Computed values

Crystal & Space group & System & Functional & Remark & Result \\
\hline
Ti$_{2}$HfSe & Cmcm, No. 63 & (110) surface plane, 9.9 Å thin film & HISS & doubtful: it includes the strain energy of another functional's geometry & surface formation energy 2.03 J/m² \\
InCuAgPd$_{2}$ & R3m, No. 160 & Au replacing Ag (Au$_{\mathrm{Ag}}$), 1 of 7 replaced & r²SCAN & - & density of states within about 0.4 eV of the Fermi energy 0.458 states/eV per atom \\
TiTaW2 & F-43m & (110) surface, 6.7 Å film & r²SCAN & - & electron work function 4.78 eV \\
aluminum chloride & R$\bar{3}$, no. 148 & - & r²SCAN+rVV10 & - & calculated widest band gap in the vicinity of the Fermi level 6.028 eV; calculated HOMO-LUMO gap 6.028 eV \\
ZrTiPd6 & P63/mmc & - & optB88-vdW & - & calculated E$_{gap}$ 0.00 eV \\
9R-RuBaO$_{3}$ & - & N replacing O (N$_{\mathrm{O}}$) (site 1 of 2), 1 of 18 replaced & r²SCAN & - & density of states within about 0.4 eV of the Fermi energy 0.493 states/eV per atom \\
SnSr$_{6}$GeO$_{2}$ & Imm2, No. 44 & - & LDA (VWN) & doubtful: it includes the strain energy of another functional's geometry & energy relative to the composition-weighted average of Sr$_{3}$GeO and Sr$_{3}$SnO in their Imma forms 7.073 meV per atom \\
In$_{4}$Y$_{3}$Sr & P4/mmm, No. 123 & neutral antisite Y on the Sr sublattice (Y$_{\mathrm{Sr}}$), pure-element reservoirs, 32-atom supercell & r²SCAN & - & E$_{f}$ -0.34 eV \\
Al$_{5}$Ir & I4/mcm, No. 140 & - & r²SCAN & - & density of states within about 0.4 eV of the Fermi energy 0.271 states/eV per atom \\
akimotoite (MgSiO$_{3}$) & R-3, No. 148 & Pt replacing Si (Pt$_{\mathrm{Si}}$), 1 of 8 replaced & r²SCAN & - & ΔE$_{sub}$ 7.44 eV \\
Ge2ZnO2Br2 & P-1 & - & r²SCAN+rVV10 & - & calculated E$_{gap}$ 2.57 eV \\
K2CaSnO4 & P2/m & neutral Ca-on-Sn antisite, 32-atom cell, from the pure elements & GGA-PBEsol & - & E$_{f}$ 1.22 eV \\